Calculations on an O atom (of a hydroxyl; neighbours Ga at 1.97 Å (which has 4 O), In at 2.14 Å (5 O), Zn at 2.47 Å (4 O); H at 0.981 Å; 0.98 Å from the defect) at interstitial H (charge +1; as a hydroxyl; nearest metals Ga at 2.4 Å, In at 2.7 Å, Zn at 2.9 Å, In at 2.9 Å and Zn at 3.2 Å) in InGaZnO4 in a low-density amorphous state at 4.75 g/cm³ with r2SCAN meta-GGA (remark: such values missed their lab check; a learned potential made the glass; the sign means little, as η is near 1) yield an oxygen-17 quadrupolar coupling C_Q of 6.45 MHz and an asymmetry ηQ of the quadrupole coupling tensor of 0.82.